First-principles data

| Formula | System | Theory | Remark | Result |
|---|---|---|---|---|
| pair of neutral P and Pb atoms in vacuum | state: lowest found, energy reference: free atoms | scalar-relativistic ωB97M-V | not checked against measurements; lacks spin-orbit coupling, which matters here | interaction energy (1 Å apart) 146.4 eV; interaction energy (1.1 Å apart) 94.74 eV; interaction energy (1.2 Å apart) 62.12 eV; interaction energy (1.3 Å apart) 40.74 eV; interaction energy (1.4 Å apart) 26.32 eV; interaction energy (1.5 Å apart) 16.45 eV |
| pair of neutral Cs and Os atoms in vacuum | state: lowest found, energy reference: free atoms | scalar-relativistic MP2 | not checked against measurements; lacks spin-orbit coupling, which matters here | interaction energy (1.2 Å apart) 137.6 eV; interaction energy (1.3 Å apart) 88.88 eV; interaction energy (1.4 Å apart) 57.10 eV; interaction energy (1.5 Å apart) 36.52 eV; interaction energy (1.6 Å apart) 22.89 eV; interaction energy (1.8 Å apart) 7.945 eV |
| pair of neutral Rb and Pb atoms in vacuum | state: lowest found, energy reference: free atoms | scalar-relativistic MP2 | not checked against measurements | interaction energy (0.45 Å apart) 5022.0 eV; interaction energy (0.5 Å apart) 3582.3 eV; interaction energy (0.6 Å apart) 1960.6 eV; interaction energy (0.7 Å apart) 1157.8 eV; interaction energy (0.8 Å apart) 706.6 eV; interaction energy (0.9 Å apart) 439.0 eV |
| pair of neutral Pd and Ta atoms in vacuum | state: lowest found, energy reference: free atoms | scalar-relativistic LDA | not checked against measurements | interaction energy (0.4 Å apart) 7553.8 eV; interaction energy (0.45 Å apart) 5229.6 eV; interaction energy (0.5 Å apart) 3678.1 eV; interaction energy (0.6 Å apart) 1964.0 eV; interaction energy (0.7 Å apart) 1116.2 eV; interaction energy (0.8 Å apart) 646.5 eV |
| pair of neutral O and W atoms in vacuum | state: lowest found, energy reference: free atoms | scalar-relativistic LDA | not checked against measurements | interaction energy (0.2 Å apart) 9263.7 eV; interaction energy (0.25 Å apart) 5666.4 eV; interaction energy (0.3 Å apart) 3673.2 eV; interaction energy (0.35 Å apart) 2446.8 eV; interaction energy (0.4 Å apart) 1679.1 eV; interaction energy (0.45 Å apart) 1187.9 eV |
| pair of neutral La and Bi atoms in vacuum | state: lowest found, energy reference: free atoms | scalar-relativistic Hartree-Fock | not checked against measurements; lacks spin-orbit coupling, which matters here | interaction energy (1.2 Å apart) 184.6 eV; interaction energy (1.3 Å apart) 128.7 eV; interaction energy (1.4 Å apart) 91.01 eV; interaction energy (1.5 Å apart) 64.78 eV; interaction energy (1.6 Å apart) 46.15 eV; interaction energy (1.8 Å apart) 23.47 eV |
| pair of neutral Na and Ar atoms in vacuum | state: lowest found, energy reference: free atoms | scalar-relativistic CCSD(T) | not checked against measurements | interaction energy (1.5 Å apart) 10.33 eV; interaction energy (1.6 Å apart) 7.055 eV; interaction energy (1.8 Å apart) 3.280 eV; interaction energy (2 Å apart) 1.556 eV; interaction energy (2.2 Å apart) 0.775 eV; interaction energy (2.4 Å apart) 0.418 eV |
| pair of neutral O and Bi atoms in vacuum | state: lowest found, energy reference: free atoms | scalar-relativistic ωB97M-V | not checked against measurements | interaction energy (0.5 Å apart) 1065.9 eV; interaction energy (0.6 Å apart) 598.2 eV; interaction energy (0.7 Å apart) 350.9 eV; interaction energy (0.8 Å apart) 213.5 eV |
| an isolated pair of neutral Tc and Cd atoms | lowest electronic state found, relative to the separate atoms | scalar-relativistic PBE0 | not checked against measurements | interaction energy (1.4 Å apart) 42.67 eV; interaction energy (1.5 Å apart) 29.17 eV; interaction energy (1.6 Å apart) 19.83 eV; interaction energy (1.8 Å apart) 8.531 eV; interaction energy (2 Å apart) 3.482 eV; interaction energy (2.2 Å apart) 1.163 eV |
| pair of neutral H and Lu atoms in vacuum | state: lowest found, energy reference: free atoms | scalar-relativistic Hartree-Fock | not checked against measurements | interaction energy (0.07 Å apart) 7823.9 eV; interaction energy (0.1 Å apart) 4465.1 eV; interaction energy (0.125 Å apart) 3067.0 eV; interaction energy (0.15 Å apart) 2209.3 eV; interaction energy (0.2 Å apart) 1238.2 eV; interaction energy (0.25 Å apart) 747.8 eV |
| pair of neutral Ag and La atoms in vacuum | state: lowest found, energy reference: free atoms | scalar-relativistic r2SCAN | not checked against measurements; r2SCAN's free La atom has a configuration that isn't the lowest in CCSD(T) | interaction energy (1.8 Å apart) 7.309 eV; interaction energy (2 Å apart) 2.362 eV; interaction energy (2.2 Å apart) 0.029 eV; interaction energy (2.4 Å apart) -1.149 eV |
| an isolated pair of neutral Ge and Nb atoms | lowest electronic state found, relative to the separate atoms | scalar-relativistic CCSD(T) | not checked against measurements | interaction energy (1.5 Å apart) 15.81 eV; interaction energy (1.6 Å apart) 9.282 eV; interaction energy (1.8 Å apart) 1.758 eV; interaction energy (2 Å apart) -1.307 eV; interaction energy (2.2 Å apart) -2.235 eV |
| pair of neutral Ni and Zr atoms in vacuum | state: lowest found, energy reference: free atoms | scalar-relativistic ωB97M-V | not checked against measurements | interaction energy (0.6 Å apart) 995.9 eV; interaction energy (0.7 Å apart) 538.4 eV; interaction energy (0.8 Å apart) 299.5 eV; interaction energy (0.9 Å apart) 173.6 eV; interaction energy (1 Å apart) 103.6 eV; interaction energy (1.1 Å apart) 62.33 eV |
| pair of neutral Ru and Re atoms in vacuum | state: lowest found, energy reference: free atoms | scalar-relativistic r2SCAN | not checked against measurements; lacks spin-orbit coupling, which matters here | interaction energy (1.8 Å apart) -1.586 eV; interaction energy (2 Å apart) -2.873 eV |
| an isolated pair of neutral Al and Ti atoms | lowest electronic state found, relative to the separate atoms | scalar-relativistic LDA | not checked against measurements | interaction energy (1 Å apart) 67.91 eV; interaction energy (1.1 Å apart) 42.91 eV; interaction energy (1.2 Å apart) 26.89 eV; interaction energy (1.3 Å apart) 17.01 eV; interaction energy (1.4 Å apart) 10.70 eV; interaction energy (1.5 Å apart) 6.590 eV |
| pair of neutral Cl and Au atoms in vacuum | state: lowest found, energy reference: free atoms | scalar-relativistic ωB97M-V | not checked against measurements | interaction energy (0.3 Å apart) 7823.0 eV; interaction energy (0.35 Å apart) 5262.3 eV; interaction energy (0.4 Å apart) 3650.8 eV; interaction energy (0.45 Å apart) 2585.1 eV; interaction energy (0.5 Å apart) 1872.6 eV; interaction energy (0.6 Å apart) 1050.2 eV |